1. orthorhombic Fe3Al2Si4(010) on a hexagonal WC(10-11) substrate, coincidence cell 3: r²SCAN+rVV10 work of separation (WoS) 4.35 J/m2, d_min (film–substrate) 2.00 angstrom, work function of Fe3Al2Si4 minus that of WC -0.235 eV
2. orthorhombic Mo2C(101) on a tetragonal Zr3GeO8(101) substrate: r²SCAN+rVV10 d_min (film–substrate) 2.02 angstrom, potential step due to the interface dipole 0.613 eV